Simulation summary

transition-state theory on r²SCAN+rVV10 predicts that the reaction CoCp(CO)2 → Co(C5H5)(CO)* + CO (CoCp(CO)2 = dicarbonyl(cyclopentadienyl)cobalt) on Cu$_2$O(100) with 5.6 bridging OH per 100 Å² (model for the native oxide on copper) (supercell area 1.43 nm², p$_{gas}$ = 10 Pa) (remark: this method missed its lab check on sticking probabilities; a structure isn't fully relaxed) has a log10 of the site-normalised net rate (s⁻¹) at 150 °C, parallel reactions not considered of -8.3, a log10 of the site-normalised net rate (s⁻¹) at 250 °C, parallel reactions not considered of -6.3, a log10 of the site-normalised net rate (s⁻¹) at 350 °C, parallel reactions not considered of -4.9 and a log10 of the site-normalised net rate (s⁻¹) at 450 °C, parallel reactions not considered of -4.0. transition-state theory on r²SCAN+rVV10 gives the reaction [C2H5S]* + Ru(tmm)(CO)3 → [C2H5S]Ru(tmm)(CO)2* + CO (Ru(tmm)(CO)3 = tricarbonyl(trimethylenemethane)ruthenium) at a full inhibitor layer of ethanethiol (bound by EtSH → C2H5S* + ½ H2; 6.3 per nm²) on clean (0001) surface of ruthenium (supercell area 1.57 nm², p$_{gas}$ = 10 Pa) (remark: not checked against measurements; from a constrained structure, not a true saddle; the final products' energy is unknown; with estimated vibrations) a log10 of the site-normalised net rate (s⁻¹) at 150 °C, parallel reactions not considered of -58.5, a log10 of the site-normalised net rate (s⁻¹) at 250 °C, parallel reactions not considered of -47.6 and a log10 of the site-normalised net rate (s⁻¹) at 350 °C, parallel reactions not considered of -40.1. transition-state theory on optB88-vdW//r²SCAN+rVV10 gives the reaction RuCpEt(CO)2 → C9H9O2Ru* + H* (by C-H scission; RuCpEt(CO)2 = dicarbonyl(cyclopentadienyl)(ethyl)ruthenium) on bare W(110) (1.13 nm² cell, gas at 10 Pa) (remark: r2SCAN+rVV10 missed its lab check on sticking probabilities) a log10 of the site-normalised net rate (s⁻¹) at 150 °C, parallel reactions not considered of 4.2, a log10 of the site-normalised net rate (s⁻¹) at 250 °C, parallel reactions not considered of 4.2, a log10 of the site-normalised net rate (s⁻¹) at 350 °C, parallel reactions not considered of 4.1 and a log10 of the site-normalised net rate (s⁻¹) at 450 °C, parallel reactions not considered of 4.1. transition-state theory on HSE06-D3(BJ)//r²SCAN+rVV10 gives the reaction O-H* + Hf(NMe2)4 → O-Hf(NMe2)3* + HNMe2 (Hf(NMe2)4 = tetrakis(dimethylamido)hafnium) at a full inhibitor layer of ethanol (bound by EtOH + OH* → C2H5O* + H2O; 4.1 per nm²), less one molecule per cell, on amorphous TiO2 with 4.1 OH per nm² (1.46 nm² cell, gas at 10 Pa) (remark: not checked against measurements; one patch of a glass that a learned potential made; with estimated vibrations) a log10 of the site-normalised net rate (s⁻¹) at 150 °C, parallel reactions not considered of -1.9, a log10 of the site-normalised net rate (s⁻¹) at 250 °C, parallel reactions not considered of -1.8 and a log10 of the site-normalised net rate (s⁻¹) at 350 °C, parallel reactions not considered of -2.5. transition-state theory on optB88-vdW//r²SCAN+rVV10 gives the reaction [C5H7O2]* + Zr(NMe2)4 → NMe2* + [C5H7O2]Zr(NMe2)3* (Zr(NMe2)4 = tetrakis(dimethylamido)zirconium) at a full inhibitor layer of acetylacetone (enol) (bound by Hacac → C5H7O2* + ½ H2; 3.4 per nm²) on bare TiN(100) (1.78 nm² cell, gas at 10 Pa) (remark: not checked against measurements; from a constrained structure, not a true saddle; its electronic state is in doubt; the final products' energy is unknown; with estimated vibrations) a log10 of the site-normalised net rate (s⁻¹) at 150 °C, parallel reactions not considered of -46.1, a log10 of the site-normalised net rate (s⁻¹) at 250 °C, parallel reactions not considered of -38.8 and a log10 of the site-normalised net rate (s⁻¹) at 350 °C, parallel reactions not considered of -33.7. transition-state theory on HSE06-D3(BJ)//r²SCAN+rVV10 predicts that the reaction O-H* + Mo(NtBu)2(NMe2)2 → O-Mo(NtBu)2(NMe2)* + HNMe2 (Mo(NtBu)2(NMe2)2 = bis(tert-butylimido)bis(dimethylamido)molybdenum) at a full inhibitor layer of ethanol (bound by EtOH + OH* → C2H5O* + H2O; 5.4 per nm²), less one molecule per cell, on non-crystalline Al$_2$O$_3$ with 7.2 surface OH groups per square nanometer (supercell area 1.11 nm², p$_{gas}$ = 10 Pa) (remark: not checked against measurements; crowded by its periodic images; from a constrained structure, not a true saddle; one patch of a glass that a learned potential made; the slab has a lower form; the top may be a constrained point on the way into the layer; with estimated vibrations) has a log10 of the site-normalised net rate (s⁻¹) at 150 °C, parallel reactions not considered of -24.3, a log10 of the site-normalised net rate (s⁻¹) at 250 °C, parallel reactions not considered of -21.2 and a log10 of the site-normalised net rate (s⁻¹) at 350 °C, parallel reactions not considered of -19.0. transition-state theory on rev-vdW-DF2//r²SCAN+rVV10 predicts that the reaction N-H* + Ru(tmm)(CO)3 → N-Ru(CO)3(tmm·H)* (Ru(tmm)(CO)3 = tricarbonyl(trimethylenemethane)ruthenium) at a full inhibitor layer of benzotriazole (bound by benzotriazole + NH2* → C6H4N3* + NH3; 3.4 per nm²) on amorphous Si$_3$N$_4$ surface with 4.3 NH$_2$ nm⁻² and 4.3 NH nm⁻² (supercell area 1.16 nm², p$_{gas}$ = 10 Pa) (remark: not checked against measurements; a higher saddle may lie on the way; from a constrained structure, not a true saddle; its edge-sharing tetrahedra may be unusually reactive; one patch of a glass that a learned potential made; the product can fall back, so it assumes a further step that takes 1 s; the slab has a lower form; the true top may be higher; with estimated vibrations) has a log10 of the site-normalised net rate (s⁻¹) at 150 °C, parallel reactions not considered of -36.8, a log10 of the site-normalised net rate (s⁻¹) at 250 °C, parallel reactions not considered of -32.4 and a log10 of the site-normalised net rate (s⁻¹) at 350 °C, parallel reactions not considered of -29.3. transition-state theory on optB88-vdW//r²SCAN+rVV10 gives the reaction O-H* + Ru(EtCp)(NC4H4) → O-Ru(EtCp)* + pyrrole (Ru(EtCp)(NC4H4) = (ethylcyclopentadienyl)(pyrrolyl)ruthenium) on hydroxylated m-ZrO$_2$($\bar{1}$11) slab carrying 4.5 bridging OH per nm² (supercell area 1.33 nm², p$_{gas}$ = 10 Pa) (remark: r2SCAN+rVV10 missed its lab check on sticking probabilities; a higher saddle may lie on the way; a lower path may exist) a log10 of the site-normalised net rate (s⁻¹) at 150 °C, parallel reactions not considered of -2.5, a log10 of the site-normalised net rate (s⁻¹) at 250 °C, parallel reactions not considered of 0.6, a log10 of the site-normalised net rate (s⁻¹) at 350 °C, parallel reactions not considered of 1.1 and a log10 of the site-normalised net rate (s⁻¹) at 450 °C, parallel reactions not considered of 0.9. transition-state theory on r²SCAN+rVV10 predicts that the reaction Mo(cht)(CO)3 → Mo(cht)(CO)2* + CO* (Mo(cht)(CO)3 = tricarbonyl(cycloheptatriene)molybdenum) at a full inhibitor layer of butylphosphonic acid (bound by BuPO3H2 → PC4H10O3* + ½ H2; 5.9 per nm²) on clean (110) surface of molybdenum (supercell area 1.54 nm², p$_{gas}$ = 10 Pa) (remark: not checked against measurements; a structure isn't fully relaxed; a surface atom is drawn up, over an unknown barrier; from a constrained structure, not a true saddle; the final products' energy is unknown; with estimated vibrations) has a log10 of the site-normalised net rate (s⁻¹) at 150 °C, parallel reactions not considered of -71.1, a log10 of the site-normalised net rate (s⁻¹) at 250 °C, parallel reactions not considered of -58.4 and a log10 of the site-normalised net rate (s⁻¹) at 350 °C, parallel reactions not considered of -49.7. transition-state theory on r²SCAN+rVV10 gives the reaction PH3 → PH2* + H* on Ge(100)-(2×1) with H-Ge-Ge-H surface dimers (one H per dimer atom) (supercell area 1.28 nm², p$_{gas}$ = 10 Pa) (remark: this method missed its lab check on sticking probabilities; the product can fall back, so it assumes a further step that takes 1 s) a log10 of the site-normalised net rate (s⁻¹) at 150 °C, parallel reactions not considered of -12.6, a log10 of the site-normalised net rate (s⁻¹) at 250 °C, parallel reactions not considered of -10.5, a log10 of the site-normalised net rate (s⁻¹) at 350 °C, parallel reactions not considered of -10.5 and a log10 of the site-normalised net rate (s⁻¹) at 450 °C, parallel reactions not considered of -10.6. transition-state theory on r²SCAN+rVV10 predicts that the reaction SiMe3(NMe2) → SiMe3* + NMe2* (SiMe3(NMe2) = (dimethylamino)trimethylsilane) on unpassivated a-HfO$_2$ slab without adsorbates (supercell area 1.19 nm², p$_{gas}$ = 10 Pa) (remark: this method missed its lab check on sticking probabilities; a lower path may exist; one patch of a glass that a learned potential made) has a log10 of the site-normalised net rate (s⁻¹) at 150 °C, parallel reactions not considered of 2.0, a log10 of the site-normalised net rate (s⁻¹) at 250 °C, parallel reactions not considered of 3.6, a log10 of the site-normalised net rate (s⁻¹) at 350 °C, parallel reactions not considered of 3.5 and a log10 of the site-normalised net rate (s⁻¹) at 450 °C, parallel reactions not considered of 2.6. transition-state theory on rev-vdW-DF2//r²SCAN+rVV10 predicts that the reaction O-H* + HfCl4 → O-HfCl3* + HCl at a full inhibitor layer of 3-hexyne (bound by hexyne + H* → C6H11*; 2.7 per nm²), less one molecule per cell, on Mo native oxide, modeled as a-MoO$_3$ with 4.1 OH/nm² (supercell area 1.46 nm², p$_{gas}$ = 10 Pa) (remark: not checked against measurements; a surface atom is drawn up, over an unknown barrier; from a constrained structure, not a true saddle; one patch of a glass that a learned potential made; the products lie above the transition state; with estimated vibrations) has a log10 of the site-normalised net rate (s⁻¹) at 150 °C, parallel reactions not considered of 2.5, a log10 of the site-normalised net rate (s⁻¹) at 250 °C, parallel reactions not considered of 2.5 and a log10 of the site-normalised net rate (s⁻¹) at 350 °C, parallel reactions not considered of 2.5.